First-principles data

Task: estimate the optB88-vdW//r²SCAN+rVV10 result for the reaction O-H* + SiH3Cl → O-SiH2Cl* + H2 on methyl-terminated amorphous SiO2 with residual OH (2.8 Si-CH3 and 1.4 OH per nm²), a model of SiOCH (surface cell area 1.45 nm²) (remark: r2SCAN+rVV10 missed its lab check on barriers; one patch of a glass that a learned potential made; the slab may have a lower form).
Answer: ETS − EIS, with the adsorbed state as initial state (IS) 1.62 eV and transition-state energy relative to the separated reactants 1.04 eV

Task: estimate the rev-vdW-DF2//r²SCAN+rVV10 result for the reaction RuCp2 → C10H9Ru* + H* (by C-H scission, with the H going to the surface's N; RuCp2 = bis(cyclopentadienyl)ruthenium) at a full inhibitor layer of butanal (bound by butanal → C4H7O* + ½ H2; 5.6 per nm²) on clean TiN (100) facet (surface cell area 1.78 nm²) (remark: not checked against measurements; a spectator ligand has slipped on or left its metal; an unconfirmed saddle; its electronic state is in doubt; the inhibitors move aside, over an unknown barrier).
Answer: ETS − EIS, with the adsorbed state as initial state (IS) 3.63 eV

Task: estimate the r²SCAN+rVV10 result for the ligand transfer F* + Hhfac → hfac* + HF, which hands hfac to a top Hf atom (originally bonded to 6 F) on HfF4(-111) (1.78 nm² cell) (remark: this method missed its lab check on barriers).
Answer: forward activation barrier starting from the adsorbed reactant 0.74 eV, transition-state energy relative to the separated reactants -0.46 eV, reverse activation energy from the adsorbed products 0.73 eV and Ea,overall (largest rise from any state to a later one, incl. desorption) 0.74 eV

Q: What does RPBE//r²SCAN+rVV10 give for the reaction Hacac → C5H7O2* + H* (by C-H scission; Hacac = acetylacetone (enol)) on bare Mo(110) (1.12 nm² cell) (remark: r2SCAN+rVV10 missed its lab check on barriers)?
A: The ETS − EIS, with the adsorbed state as initial state (IS) is 0.22 eV and the transition-state energy relative to the separated reactants is -0.39 eV.

Task: estimate the HSE06-D3(BJ)//r²SCAN+rVV10 result for the reaction Mo(CO)6 → Mo(CO)5* + CO on Si(100) (2×1) reconstructed surface with every dimer atom capped by one H (surface cell area 1.18 nm²) (remark: r2SCAN+rVV10 missed its lab check on barriers).
Answer: ETS − EIS, with the adsorbed state as initial state (IS) 1.39 eV and transition-state energy relative to the separated reactants 0.84 eV

Q: What does r²SCAN+rVV10 give for the reaction O-H* + Mo(NMe2)4 → O-Mo(NMe2)3* + HNMe2 (Mo(NMe2)4 = tetrakis(dimethylamido)molybdenum) on hydroxylated monoclinic ZrO2(-111), with 4.5 bridging OH per nm² (1.33 nm² cell) (remark: this method missed its lab check on barriers; a lower path may exist; includes a rearrangement of the surface; its electronic state is in doubt)?
A: The ETS − EIS, with the adsorbed state as initial state (IS) is 0.69 eV.

Q: What does r²SCAN+rVV10 give for the etch step *Cu + *I → CuI(g) (the Cu is an adatom, and takes I from the terrace) on (100) surface of copper carrying 1.0 I per nm² on the terrace (1.01 nm² supercell) (remark: not checked against measurements; a higher saddle may lie on the way)?
A: The activation energy is 0.20 eV, the reverse activation energy from the adsorbed products is 0.12 eV and the Ea,overall (largest rise from any state to a later one, incl. desorption) is 3.65 eV.

Q: What does ωB97M-V//r²SCAN+rVV10 give for the reaction O-H* + Mo(NtBu)2(NMe2)2 → O-Mo(NtBu)2(NMe2)* + HNMe2 (Mo(NtBu)2(NMe2)2 = bis(tert-butylimido)bis(dimethylamido)molybdenum) at a full inhibitor layer of (dimethylamino)trimethylsilane (bound by SiMe3(NMe2) + H* → SiC3H9* + C2H7N; 2.7 per nm²), less one molecule per cell, on amorphous Al2O3 surface bearing 7.2 OH groups per nm² (surface cell area 1.11 nm²) (remark: not checked against measurements; crowded by its periodic images; from a constrained structure, not a true saddle; one patch of a glass that a learned potential made; the slab has a lower form; the true top may be higher)?
A: The ETS − EIS, with the adsorbed state as initial state (IS) is 0.76 eV.

Task: estimate the r²SCAN+rVV10 result for the reaction SiH3Cl(g) → SiH2Cl* + H* (dissociative adsorption; SiH2Cl goes to the Ge atom and H to the Si atom) at the two atoms of one dimer (bare Si and bare Ge) on clean silicon (001) surface with a 2×1 reconstruction (2.36 nm² supercell) (remark: this method missed its lab check on barriers).
Answer: surface reaction barrier from the adsorbed reactant, E_act 0.25 eV, transition-state energy relative to the separated reactants -0.25 eV and Ea,rev 1.79 eV

Q: What does r²SCAN+rVV10 give for the ligand transfer F* + SiCl2(CH3)2 → Cl* + SiFCl(CH3)2, which hands Cl to a top La atom (originally bonded to 9 F) on LaF3(0001) (1.33 nm² cell) (remark: this method missed its lab check on barriers; other bonds change too)?
A: The forward activation barrier starting from the adsorbed reactant is 0.63 eV, the transition-state energy relative to the separated reactants is -0.06 eV, the reverse activation energy from the adsorbed products is 1.32 eV and the Ea,overall (largest rise from any state to a later one, incl. desorption) is 0.80 eV.

Task: estimate the r²SCAN+rVV10 result for the reaction TiCl4 → TiCl3* + Cl* on bare Co(0001) (0.84 nm² cell) (remark: this method missed its lab check on barriers).
Answer: ETS − EIS, with the adsorbed state as initial state (IS) 0.20 eV and transition-state energy relative to the separated reactants -2.49 eV

Q: What does r²SCAN+rVV10 give for the reaction N-GaMe2* + H → N-GaMe(CH2)* + H2 (hydrogen abstraction by a radical; following N-H* + GaMe3 → N-GaMe2* + CH4; the grafted Ga is bonded to one N and one NH2 of the surface) on GaN(10-10), outermost Ga atoms each bonded to one NH2, outermost N atoms each bonded to one H (0.99 nm² supercell) (remark: not checked against measurements)?
A: The surface reaction barrier from the adsorbed reactant, E_act is 0.27 eV, the transition-state energy relative to the separated reactants is 0.08 eV, the reverse activation energy from the adsorbed products is 0.39 eV and the Ea,overall incl. desorption (largest energy increase from any state to a later one) is 0.27 eV.

Task: estimate the rev-vdW-DF2//r²SCAN+rVV10 result for the etch step (*N)2(*NH)SiCl + HF(g) → (*N)2(*NH)SiF + HCl(g) (HF replacing Cl) on β-Si3N4(0001) with 6.0 NH2 and 6.0 NH per nm² (1.50 nm² cell) (remark: r2SCAN+rVV10 missed its lab check on barriers).
Answer: E(TS) − E(adsorbed reactants) 1.35 eV, transition-state energy relative to the separated reactants 0.86 eV and reverse activation energy relative to the adsorbed products 1.71 eV

Q: What does r²SCAN+rVV10 give for the reaction BH3(g) → BH2* + H* (dissociative adsorption; BH2 goes to the B atom and H to the Ge atom) at the two atoms of one dimer (bare Ge and bare B) on clean germanium (001) surface with a 2×1 reconstruction (2.56 nm² supercell) (remark: this method missed its lab check on barriers; a higher saddle may lie on the way; a lower path may exist; the saddle covers only a later part of the step)?
A: The surface reaction barrier from the adsorbed reactant, E_act is 0.56 eV, the transition-state energy relative to the separated reactants is -1.49 eV and the Ea,rev is 0.13 eV.

Q: What does r²SCAN+rVV10 give for the reaction Si-H* + SiMe3(NMe2) → Si-SiMe3* + HNMe2 (SiMe3(NMe2) = (dimethylamino)trimethylsilane) on hydrogen-terminated 4H-SiC(0001) surface with one H bonded to each topmost Si (surface cell area 0.98 nm²) (remark: this method missed its lab check on barriers; on the hexagonally stacked one of this polytype's two terraces)?
A: The ETS − EIS, with the adsorbed state as initial state (IS) is 2.74 eV and the transition-state energy relative to the separated reactants is 2.33 eV.

Task: estimate the rev-vdW-DF2//r²SCAN+rVV10 result for the etch step CHF3(g) → CHF2 (on 1 O) + F (on 2 In) (CHF3 breaking its C-F bond) on In2O3(111) (bixbyite, Ia-3, clean surface) (cell area 1.78 nm²) (remark: not checked against measurements).
Answer: E(TS) − E(adsorbed reactants) 1.70 eV, transition-state energy relative to the separated reactants 1.24 eV, Ea,rev 3.17 eV and overall energy barrier (largest rise from any state to a later one) 1.70 eV

Task: estimate the r²SCAN+rVV10 result for the reaction H* + H* → H2(g) (recombinative desorption) at the two atoms of one dimer (Si-H and Si-H) on otherwise clean Si(001)-2×1 with one P atom substituted at the nearest equivalent top-layer site that is not bonded to the site (2.36 nm² supercell) (remark: this method missed its lab check on barriers).
Answer: activation energy 2.57 eV and reverse activation energy from the adsorbed products 0.49 eV

Q: What does optB88-vdW//r²SCAN+rVV10 give for the reaction NH2* + aniline → NHPh* + NH3 on AlN(0001) with 75% of the surface Al atoms bearing NH2 and 25% bearing NH3 (surface cell area 1.00 nm²) (remark: r2SCAN+rVV10 missed its lab check on barriers; a higher saddle may lie on the way; the polar slab has an unscreened field; the saddle may be that of another motion)?
A: The ETS − EIS, with the adsorbed state as initial state (IS) is 1.76 eV and the transition-state energy relative to the separated reactants is 1.02 eV.

Q: What does r²SCAN+rVV10 give for the reaction iPrOH → OiPr* + H* (by O-H scission; iPrOH = isopropanol) on Ru (0001), bare (surface cell area 1.01 nm²) (remark: this method missed its lab check on barriers)?
A: The ETS − EIS, with the adsorbed state as initial state (IS) is 0.75 eV and the transition-state energy relative to the separated reactants is -0.34 eV.

Task: estimate the rev-vdW-DF2//r²SCAN+rVV10 result for the reaction H* + H* → H2(g) (recombinative desorption) at the two atoms of one dimer (Si-H and Si-H) on H-covered Si(001)-2×1, with one Ga atom just under the site (2.36 nm² cell) (remark: r2SCAN+rVV10 missed its lab check on barriers).
Answer: activation energy 2.01 eV and reverse activation energy from the adsorbed products 0.69 eV

Task: estimate the optB88-vdW//r²SCAN+rVV10 result for the reaction HfI4 → HfI3* + I* on amorphous HfO2 surface bearing 6.7 OH groups per nm² (surface cell area 1.19 nm²) (remark: r2SCAN+rVV10 missed its lab check on barriers; one patch of a glass that a learned potential made).
Answer: ETS − EIS, with the adsorbed state as initial state (IS) 0.66 eV and transition-state energy relative to the separated reactants -1.99 eV

Q: What does RPBE//r²SCAN+rVV10 give for the reaction C4H10N* → C4H8 + NH2* at a full inhibitor layer of butylamine (bound by BuNH2 → C4H10N* + ½ H2; 6.1 per nm²) on W (110), bare (surface cell area 1.48 nm²) (remark: r2SCAN+rVV10 missed its lab check on layers' densities and losses)?
A: The activation barrier is 2.14 eV, the greatest barrier out of a local minimum on the reaction path is 1.91 eV, the ΔE_rxn to the adsorbed products is 2.08 eV, the reaction energy to the separated products is 0.03 eV and the product desorption energy is -2.06 eV.

Task: estimate the ωB97M-V//r²SCAN+rVV10 result for the ligand transfer F* + TiCl4 → Cl* + TiFCl3, which hands Cl to a top Sn atom (originally bonded to 6 F) on (001)-oriented SnF4 surface (1.65 nm² supercell) (remark: r2SCAN+rVV10 missed its lab check on barriers).
Answer: forward activation barrier starting from the adsorbed reactant 0.34 eV, transition-state energy relative to the separated reactants -0.10 eV, reverse activation energy from the adsorbed products 1.06 eV and Ea,overall (largest rise from any state to a later one, incl. desorption) 0.56 eV

Q: What does HSE06-D3(BJ)//r²SCAN+rVV10 with a CCSD(T) cluster correction give for the etch step (*Ge)3GeCl + HF(g) → (*Ge)3GeF + HCl(g) (HF replacing Cl) on Cl-covered Ge(111) with one adatom bound to each topmost Ge (cell area 1.25 nm²) (remark: r2SCAN+rVV10 missed its lab check on barriers)?
A: The E(TS) − E(adsorbed reactants) is 1.51 eV, the transition-state energy relative to the separated reactants is 1.40 eV and the reverse activation energy relative to the adsorbed products is 1.19 eV.

Task: estimate the optB88-vdW//r²SCAN+rVV10 result for the reaction O-H* + Ru(PhEt)(Et-chd) → O-Ru(PhEt)(Et-chd·H)* (Ru(PhEt)(Et-chd) = (1-ethyl-1,4-cyclohexadiene)(ethylbenzene)ruthenium) on Cu2O(100) with bridging OH at an areal density of 5.6/nm², standing in for copper's native oxide (surface cell area 1.43 nm²) (remark: r2SCAN+rVV10 missed its lab check on barriers; a lower path may exist; crowded by its periodic images).
Answer: ETS − EIS, with the adsorbed state as initial state (IS) 1.58 eV

Task: estimate the rev-vdW-DF2//r²SCAN+rVV10 result for the reaction Cl* + H* → HCl(g) (recombinative desorption) at neighbouring atoms of two dimers in one row (Ge-Cl and Ge-H) on otherwise bare Ge(001)-2×1 with one Sb atom paired with the first atom in its dimer (2.56 nm² supercell) (remark: r2SCAN+rVV10 missed its lab check on barriers; no saddle was found).
Answer: activation energy 1.68 eV

Task: estimate the r²SCAN+rVV10 result for the ligand transfer F* + AlCl(CH3)2 → CH3* + AlFCl(CH3), which hands CH3 to a top In atom (originally bonded to 6 F) on (01-12)-oriented InF3 surface (1.17 nm² supercell) (remark: this method missed its lab check on barriers).
Answer: forward activation barrier starting from the adsorbed reactant 0.28 eV, transition-state energy relative to the separated reactants -1.90 eV, reverse activation energy from the adsorbed products 0.26 eV and Ea,overall (largest rise from any state to a later one, incl. desorption) 1.86 eV

Q: What does HSE06-D3(BJ)//r²SCAN+rVV10 give for the reaction Te (adatom) + Si (top layer) → Te (top layer) + Si (adatom) (an adatom's exchange into the top layer) on clean strained Si(001)-(2×1), ε∥ = +3.0% (2.51 nm² supercell) (remark: not checked against measurements; a bare dimer is flat rather than buckled in some state; its electronic state is in doubt; on this stretched face a flat dimer may be lower)?
A: The activation energy from the start of the reaction path is 1.67 eV, the Ea,rev is 1.30 eV and the overall energy barrier (largest rise from any state to a later one) is 1.88 eV.